| Compound | Symmetry | System | Theory | Remark | Result |
|---|---|---|---|---|---|
| Ba2Si5N8 | Pmn21 | Tb on Ba's site, site 2a at 0 0.14 0.37 | r2SCAN with HSE06 band edges | further charges may be stable; 4f levels left out | (+1/0) defect level above the top of the valence band 3.83 eV; (+1/0) defect level below the bottom of the conduction band 0.30 eV; (0/−1) defect level above the top of the valence band 3.85 eV; (0/−1) defect level below the bottom of the conduction band 0.28 eV |
| thulium oxyiodide | P4/nmm, No. 129 | Mg_Tm defect, Δμ at the growth limit of lowest defect ΔH_f | r2SCAN+rVV10 with HSE06 band edges | further charges may be stable | formation energy (E_F = E_g/2) 0.81 eV |
| GaPt2La | Pnma, No. 62 | - | r2SCAN | - | V_zz(Pt) -22.9 ×10²¹ V/m²; Pt quadrupolar asymmetry parameter η_Q 0.82 |
| IrLaBa2 | R3m, No. 160 | - | r2SCAN | - | unsigned quadrupole coupling constant (QCC) of Ir 168 MHz; highest NQR transition frequency for Ir 83.9 MHz |
| Zn3Pt4Mn | I4/mmm, No. 139 | - | r2SCAN+SOC | - | orbital moment per Mn atom (M ∥ c) 0.038 μB; orbital moment per Pt atom (M ∥ c) 0.015 μB; Mn orbital magnetic moment (spin quantization axis along a) 0.029 μB; Pt orbital magnetic moment (spin quantization axis along a) 0.015 μB |
| Os2EuP2 | I4/mmm, No. 139 | 189Os Mössbauer spectrum | r2SCAN | - | nuclear quadrupole coupling constant of osmium 13.72 mm/s; V_zz(Os) 19.3 ×10²¹ V/m²; Os quadrupolar asymmetry parameter η_Q 0.00 |
| IrPtTe4 | P2/m, No. 10 | - | r2SCAN+rVV10 | - | V_zz(Pt) 8.86 ×10²¹ V/m²; Pt quadrupolar asymmetry parameter η_Q 0.42; V_zz(Ir) 10.6 ×10²¹ V/m²; Ir quadrupolar asymmetry parameter η_Q 0.04; unsigned quadrupole coupling constant (QCC) of Ir 208 MHz; highest NQR transition frequency for Ir 104 MHz |
| rhombohedral SrSn2As2(0001)/trigonal SiO2(10-10) | - | - | r2SCAN+rVV10 | this method failed a lab check: work of separation | W_sep 0.44 J m-2 |
| BiInS2 | R-3m | - | HSE06+SOC | - | intrinsic Seebeck coefficient at 600 K with DOS scattering 1 uV/K |
| PtNi2Mg8 | C2/m, No. 12 | - | r2SCAN | - | V_zz(Pt) -6.24 ×10²¹ V/m²; Pt quadrupolar asymmetry parameter η_Q 0.20 |
| RuLa2Sr | R3m, No. 160 | - | r2SCAN | - | unsigned quadrupole coupling constant (QCC) of Ru 40.4 MHz; highest NQR transition frequency for Ru 12.1 MHz |
| SnAlAgSe4 | I-4, No. 82 | - | r2SCAN+rVV10 | - | rms thermal displacement of Se atoms parallel to c at 298 K 0.123 angstrom; rms thermal displacement of Se atoms normal to the c axis at 298 K 0.122 angstrom |
| AGGS | I-4, No. 82 | - | r2SCAN | - | square root of the per-axis mean-square displacement (MSD) of Ag at 0 K 0.052 angstrom; square root of the per-axis mean-square displacement (MSD) of Ga at 0 K 0.044 angstrom; square root of the per-axis mean-square displacement (MSD) of Ge at 0 K 0.042 angstrom; square root of the per-axis mean-square displacement (MSD) of S at 0 K 0.054 angstrom |
| Al3YN4 | Cm, No. 8 | N_i defect, Δμ at the growth limit of lowest defect ΔH_f | r2SCAN with HSE06 band edges | - | formation energy at the VBM for charge state +3 -0.34 eV; formation energy at the VBM for charge state +2 0.10 eV |
| TiHg2RbBr8 | P-1, No. 2 | - | r2SCAN+U+rVV10 | - | unsigned quadrupole coupling constant (QCC) of Hg 295 MHz; highest NQR transition frequency for Hg 156 MHz |
| Pd2PtAu | R3m | - | r2SCAN | - | V_zz(Pt) -3.73 ×10²¹ V/m²; Pt quadrupolar asymmetry parameter η_Q 0.00; V_zz(Au) 2.22 ×10²¹ V/m²; Au quadrupolar asymmetry parameter η_Q 0.00; unsigned quadrupole coupling constant (QCC) of Au 29.4 MHz; highest NQR transition frequency for Au 14.7 MHz |
| quadruple perovskite Mn4Cu3CaO12 | Im-3, No. 204 | evaluated at temperature T = 300 K | r2SCAN+U | - | median mean free path (MFP) of heat-conducting phonons 74 nm; κ-weighted median phonon speed 4.3 km/s; median relaxation time τ of the heat carriers 16 ps |
| NpCu2K2S4 | C2/m, No. 12 | - | r2SCAN | - | opposite-spin valence band edge below the VBM 0.13 eV; conduction band edge splitting ΔE_c between spin channels 0.74 eV |
| InAu2PtSr | Imm2, No. 44 | - | r2SCAN | - | V_zz(Pt) 19.8 ×10²¹ V/m²; Pt quadrupolar asymmetry parameter η_Q 0.96 |
| nickel(III) sulfide | R-3, No. 148 | - | r2SCAN+SOC | - | magnetocrystalline anisotropy energy per unit volume 0.0075 MJ/m³; MCA energy 0.0037 meV per magnetic atom |
| YIrSi | P4/nmm | 193Ir Mössbauer spectrum | r2SCAN | - | QS(Ir) -0.62 mm/s; V_zz(Ir) -4.05 ×10²¹ V/m²; Ir quadrupolar asymmetry parameter η_Q 0.00 |
| tetragonal NbAs(001)/cubic AgSbF6(100) | - | - | r2SCAN+rVV10 | this method failed a lab check: work of separation | W_sep 2.18 J m-2 |
| Mn3ZnO10 | P1, No. 1 | - | r2SCAN+U+rVV10 | - | total magnetic moment per atom 0.57 μB per atom |
| α-silicon nitride | P31c, No. 159 | Ba_Si defect, Wyckoff 6c, x = 0.08, y = 0.51, z = 0, in the chemical potential limit that most favors the defect | r2SCAN with HSE06 band edges | further charges may be stable | formation energy at the VBM for charge state 0 7.06 eV; formation energy at the VBM for charge state -1 9.36 eV; formation energy at the VBM for charge state -2 12.52 eV |
| melt-quenched amorphous Te0.59Ga0.29S0.12 | - | - | r2SCAN with HSE06's shift | a learned potential made the glass; this method missed its lab check | refractive index at 1550 nm 3.398 |
| amorphous Sr0.8Ta0.2O1.11N0.12/Si | - | - | r2SCAN | a learned potential made the glass; this method failed its lab check | density ρ of the insulating film 4.996 g cm⁻³; insulator ε_∞ 3.357 |
| cadmium sulfate | Cmcm, No. 63 | evaluated at temperature T = 300 K | r2SCAN | - | median relaxation time of heat-carrying phonons along the highest-κ direction 3.2 ps |
| TiMnO4 | I-4m2, No. 119 | - | r2SCAN+SOC | - | orbital moment per Mn atom (M ∥ c) -0.016 μB; Mn orbital magnetic moment (spin quantization axis along a) -0.015 μB |
| RuTl2Cl6 | I4/mmm, No. 139 | - | r2SCAN+SOC | - | magnetocrystalline anisotropy energy per unit volume -4.27 MJ/m³; MCA energy -6.0 meV per magnetic atom |
| VZr3Te8 | C2/m, No. 12 | - | r2SCAN+rVV10 | - | V_zz(V) -5.60 ×10²¹ V/m²; V quadrupolar asymmetry parameter η_Q 0.49; unsigned quadrupole coupling constant (QCC) of V 7.04 MHz; highest NQR transition frequency for V 1.47 MHz |
| Ni(O2)F | C2221 | - | r2SCAN+U | - | root mean square displacement (RMSD) of F along the crystallographic a axis at 298 K 0.094 angstrom; root mean square displacement (RMSD) of F along the crystallographic b axis at 298 K 0.096 angstrom; rms thermal displacement of F atoms parallel to c at 298 K 0.094 angstrom |
| CrMnNi4Sn2 | R-3m | - | r2SCAN+SOC | - | orbital moment per Cr atom (M ∥ c) -0.008 μB; orbital moment per Mn atom (M ∥ c) 0.020 μB; Cr orbital magnetic moment (spin quantization axis along a) -0.006 μB; Mn orbital magnetic moment (spin quantization axis along a) 0.019 μB |